First-principles data

V3CoB4 (Immm) by GGA-PBE -> compression modulus 237 GPa